{"compound": "Fe5Pt3", "space_group": "I-4m2", "system": "at 3 GPa", "method": "DFT (r2SCAN)", "N(E) within ~0.2 eV of EF [states/eV per atom]": 0.712, "degree of spin polarisation around EF [%]": -70.71, "maximum local spin moment [μ_B]": 3.142}
{"compound": "UNTe", "space_group": "P4/nmm", "method": "HSEsol", "magnetic moment per atom [Bohr magnetons per atom]": 0.34}